Computed values

Calculations on one N2 molecule on free-standing graphene with a divacancy whose 4 rim atoms are replaced by O (at the transition state for passing through) with r²SCAN+rVV10 yield a harmonic wavenumber of the guest with the sheet held still (highest mode) of 2447 cm-1, a harmonic wavenumber of the guest with the sheet held still (2nd highest mode) of 416 cm-1, a harmonic wavenumber of the guest with the sheet held still (3rd highest mode) of 395 cm-1, a harmonic wavenumber of the guest with the sheet held still (4th highest mode) of 348 cm-1, a harmonic wavenumber of the guest with the sheet held still (5th highest mode) of 275 cm-1 and an imaginary wavenumber along the path with the sheet held still of 168 cm-1. With r²SCAN+rVV10, we obtain for one CH4 molecule on free-standing monolayer h-BN with a triangular nine-atom hole (six B and three N) whose 9 rim atoms each carry one H (at the transition state for passing through) (remark: within the noise) a harmonic wavenumber of the guest with the sheet held still (13th highest mode) of 78 cm-1 and a harmonic wavenumber of the guest with the sheet held still (14th highest mode) of 59 cm-1.